Formula	Symmetry	Case	Method	Remark	Result
SnVAsO6	P312	-	hybrid DFT (HSE06)	not the ground state	cell volume per atom 10 Å³ per atom
Mg6Pd2Cu	P-3m1	-	DFT (PBEsol)	-	cell volume per atom 17 Å³ per atom
Ba2Mn4Pb3Ge	Amm2	-	DFT (PBEsol)	not the ground state; doubtful: the cell and its end members may not have kept one structure	ΔE_mix vs. I4/mmm BaMn2Ge2 and I4/mmm BaMn2Pb2 14.68 meV per atom
rhombohedral BaTiO3	R3m	+1.6% (0001) biaxial strain	r2SCAN+rVV10	-	strain energy 6.679 meV per atom; mean in-plane stress (negative in compression) 4.994 GPa